DFT results

formula  system  functional  remark  result
amorphous ternary oxide containing indium and gallium in a mole ratio of 1 to 1  Ga atom (bonded to 5 O; 3.30 Å from the defect) at interstitial H (charge -1; as H on metal; nearest metals In at 1.8 Å, Ga at 2.1 Å, In at 2.3 Å, Ga at 3.3 Å and In at 3.4 Å)  r²SCAN  such values missed their lab check; a learned potential made the glass; usually not the lowest form at this charge  ⁷¹Ga C_Q 16.9 MHz; electric field gradient asymmetry parameter 0.66
amorphous Ga-Zn oxide (Ga:Zn = 1:1)  Ga atom (bonded to 4 O; 3.55 Å from the defect) at an O vacancy (charge +2; the missing O was bonded to 1 Ga and 3 Zn; nearest metals Ga at 2.5 Å, Zn at 2.6 Å, Zn at 2.7 Å, Zn at 2.8 Å and Ga at 3.6 Å)  LAK on r2SCAN geometries  such values missed their lab check; a learned potential made the glass; includes a lasting rearrangement of the glass  ⁷¹Ga C_Q 24.2 MHz
amorphous InGaZnO4  Ga atom (bonded to 5 O; 3.38 Å from the defect) at an O vacancy (charge +2; the missing O was bonded to 2 Ga and 1 Zn; nearest metals Ga at 2.3 Å, Zn at 2.6 Å, Ga at 3.0 Å, Ga at 3.4 Å and Zn at 3.4 Å)  LAK on r2SCAN geometries  such values missed their lab check; a learned potential made the glass  ⁷¹Ga C_Q 8.3 MHz
amorphous In-Ga-Zn-O (In:Ga:Zn = 2:1:1)  Ga atom (bonded to 4 O; to 5 O without the defect; 2.36 Å from the defect) at an O vacancy holding one H (charge +1; as H on metal; the missing O was bonded to 2 Ga and 1 Zn; nearest metals Ga at 1.9 Å, Zn at 1.9 Å, Ga at 2.4 Å, Ga at 2.4 Å and Ga at 3.4 Å)  r²SCAN  such values missed their lab check; a learned potential made the glass  ⁷¹Ga C_Q 23.6 MHz; electric field gradient asymmetry parameter 0.37
amorphous In-Ga-Zn-O (In:Ga:Zn = 1:3:2)  Ga atom (bonded to 4 O; 3.72 Å from the defect) at interstitial H (charge -1; as H on metal; nearest metals Zn at 1.7 Å, Zn at 1.7 Å, Ga at 2.8 Å, Ga at 3.0 Å and Ga at 3.4 Å)  LAK on r2SCAN geometries  such values missed their lab check; a learned potential made the glass; usually not the lowest form at this charge  ⁷¹Ga C_Q -6.8 MHz
amorphous ternary oxide containing gallium and zinc in a mole ratio of 1 to 2  Ga atom (neighbours O at 1.92, 1.93, 1.95 and 1.97 Å; H at 1.68 Å; nearest metal Zn at 2.96 Å; 1.68 Å from the defect) at an O vacancy holding one H (charge +1; as H on metal; the missing O was bonded to 1 Ga and 3 Zn; nearest metals Ga at 1.8 Å, Zn at 1.9 Å, Zn at 2.4 Å, Zn at 3.0 Å and Zn at 3.2 Å)  LAK on r2SCAN geometries  such values missed their lab check; a learned potential made the glass  ⁷¹Ga C_Q 16.1 MHz; electric field gradient asymmetry parameter 0.72
amorphous-phase Ga2O3  Ga atom (bonded to 4 O; 2.73 Å from the defect) at an O vacancy (charge +2; the missing O was bonded to 2 Ga; nearest metals Ga at 2.4 Å, Ga at 2.7 Å, Ga at 3.0 Å, Ga at 3.3 Å and Ga at 3.5 Å)  HSE06 on r2SCAN geometries  such values missed their lab check; a learned potential made the glass  ⁷¹Ga C_Q -28.9 MHz
amorphous Ga-Zn oxide (Ga:Zn = 5:1)  Ga atom (bonded to 5 O; 2.57 Å from the defect) at interstitial H (charge +1; as a hydroxyl; nearest metals Zn at 2.4 Å, Ga at 2.6 Å, Ga at 2.6 Å, Zn at 2.8 Å and Zn at 2.8 Å)  r²SCAN  such values missed their lab check; a learned potential made the glass  ⁷¹Ga C_Q 8.4 MHz; electric field gradient asymmetry parameter 0.52
amorphous In-Ga-Zn-O (In:Ga:Zn = 1:2:1)  Ga atom (bonded to 4 O at 1.81 to 1.90 Å), defect-free, quenched sample 3  HSE06 on r2SCAN geometries  such values missed their lab check; a learned potential made the glass  ⁷¹Ga C_Q -27.1 MHz
amorphous In-Ga-Zn oxide (In:Ga:Zn = 1:3:6)  Ga atom (bonded to 4 O; 3.74 Å from the defect) at an O vacancy (charge +2; the missing O was bonded to 1 Ga and 2 Zn; nearest metals Ga at 1.8 Å, Zn at 2.6 Å, Zn at 3.0 Å, Zn at 3.3 Å and Zn at 3.5 Å)  LAK on r2SCAN geometries  such values missed their lab check; a learned potential made the glass; includes a lasting rearrangement of the glass; the sign means little, as η is near 1  ⁷¹Ga C_Q 13.9 MHz
amorphous In-Ga oxide (In:Ga = 2:1)  Ga atom (bonded to 5 O at 1.86 to 2.27 Å), defect-free, quenched sample 2  r²SCAN  such values missed their lab check; a learned potential made the glass  ⁷¹Ga C_Q -15.4 MHz; electric field gradient asymmetry parameter 0.31
amorphous In-Ga-Zn-O (In:Ga:Zn = 1:1:2)  Ga atom (bonded to 4 O; 3.48 Å from the defect) at an O vacancy (charge 0; the missing O was bonded to 1 In, 1 Ga and 2 Zn; nearest metals In at 1.5 Å, Zn at 2.2 Å, Zn at 2.3 Å, Ga at 2.7 Å and Zn at 3.5 Å)  r²SCAN  such values missed their lab check; a learned potential made the glass  ⁷¹Ga C_Q 24.5 MHz; electric field gradient asymmetry parameter 0.47
amorphous In-Ga-Zn-O (In:Ga:Zn = 4:2:3)  Ga atom (bonded to 4 O; 3.12 Å from the defect) at an O vacancy (charge 0; the missing O was bonded to 1 In, 1 Ga and 1 Zn; nearest metals In at 1.4 Å, Zn at 1.9 Å, Zn at 2.7 Å, Ga at 3.1 Å and In at 3.4 Å)  LAK on r2SCAN geometries  such values missed their lab check; a learned potential made the glass; the sign means little, as η is near 1  ⁷¹Ga C_Q -19.1 MHz
amorphous ternary oxide containing gallium and zinc in a mole ratio of 1 to 5  Ga atom (bonded to 4 O; to 5 O without the defect; 2.37 Å from the defect) at an O vacancy holding one H (charge +1; as H on metal; the missing O was bonded to 1 Ga and 3 Zn; nearest metals Zn at 1.5 Å, Zn at 2.1 Å, Zn at 2.1 Å, Ga at 2.4 Å and Zn at 3.4 Å)  r²SCAN  such values missed their lab check; a learned potential made the glass  ⁷¹Ga C_Q -10.1 MHz; electric field gradient asymmetry parameter 0.85
amorphous In-Ga-Zn-O (In:Ga:Zn = 1:4:1)  Ga atom (with a share of the trapped electrons; neighbours O at 1.91, 1.99, 2.05 and 2.06 Å; nearest metal Ga at 2.51 Å; 1.42 Å from the defect) at an O vacancy (charge 0; the missing O was bonded to 3 Ga; nearest metals Ga at 1.4 Å, Ga at 1.6 Å, Ga at 2.1 Å, Ga at 2.8 Å and Ga at 3.4 Å)  HSE06 on r2SCAN geometries  such values missed their lab check; a learned potential made the glass  ⁷¹Ga C_Q -12.4 MHz; electric field gradient asymmetry parameter 0.61
amorphous In-Ga-Zn-O (In:Ga:Zn = 3:1:2)  Ga atom (bonded to 4 O; 3.67 Å from the defect) at interstitial H (charge +1; as a hydroxyl; nearest metals Zn at 2.5 Å, In at 2.5 Å, Zn at 2.7 Å, In at 2.8 Å and Ga at 3.5 Å)  r²SCAN  such values missed their lab check; a learned potential made the glass; includes a lasting rearrangement of the glass  ⁷¹Ga C_Q 12.7 MHz; electric field gradient asymmetry parameter 0.44
amorphous ternary oxide containing gallium and zinc in a mole ratio of 2 to 1  Ga atom (with a share of the trapped electrons; neighbours O at 1.81, 1.93 and 1.99 Å; nearest metal Ga at 2.59 Å; 1.4 Å from the defect) at an O vacancy (charge 0; the missing O was bonded to 2 Ga and 2 Zn; nearest metals Ga at 1.4 Å, Ga at 1.6 Å, Zn at 2.1 Å, Zn at 2.6 Å and Ga at 3.4 Å)  HSE06 on r2SCAN geometries  such values missed their lab check; a learned potential made the glass  ⁷¹Ga C_Q -25.1 MHz; electric field gradient asymmetry parameter 0.56
amorphous In-Ga oxide (In:Ga = 3:1)  Ga atom (bonded to 4 O; 2.76 Å from the defect) at interstitial H (charge -1; as a hydroxyl; nearest metals In at 2.6 Å, Ga at 2.8 Å, Ga at 2.8 Å, In at 2.9 Å and Ga at 3.0 Å)  HSE06 on r2SCAN geometries  such values missed their lab check; a learned potential made the glass; it may ionize in a larger cell; metals trap two of the electrons, and in HSE06 such forms are almost never as stable as charge +1  ⁷¹Ga C_Q 19.1 MHz
amorphous In-Ga-Zn-O (In:Ga:Zn = 3:2:1)  Ga atom (bonded to 5 O; 2.50 Å from the defect) at an O vacancy holding two H (charge +2; as one H on metal and a hydroxyl; the missing O was bonded to 2 In and 1 Zn; nearest metals In at 1.9 Å, Zn at 2.3 Å, In at 2.6 Å, Ga at 2.9 Å and Ga at 3.3 Å)  LAK on r2SCAN geometries  such values missed their lab check; a learned potential made the glass  ⁷¹Ga C_Q 17.7 MHz